[optB88-vdW] ZrTaN2 (Pmc21) (remark: doubtful: it includes the strain energy of another functional's geometry): ΔE_f = -1.22 eV/atom
[r²SCAN] BaAsPN4 (Cc): ΔE_f = -0.52 eV/atom
[MACE-MPA-0 (machine-learned potential)] Zn2CdCaTe4 (R3m): ΔE_f = -0.67 eV/atom
[r²SCAN] ordered Ti0.8Zr0.2SSe (P3m1) (remark: doubtful: it includes the strain energy of another functional's geometry): ΔE_f = -1.45 eV/atom
[PBEsol] HgLi2Te2 (I4/mmm): ΔE_f = -0.50 eV/atom
[AM05] Al7P4Sb3 (R3m) (remark: doubtful: it includes the strain energy of another functional's geometry): ΔE_f = -0.26 eV/atom
[r²SCAN] ordered Mg0.25Zn0.25Cd0.5S0.5Se0.5 (Pm): ΔE_f = -0.98 eV/atom
[vdW-DF-cx] ordered ZrS0.5Se0.5Te (P3m1) (remark: doubtful: it includes the strain energy of another functional's geometry): ΔE_f = -1.20 eV/atom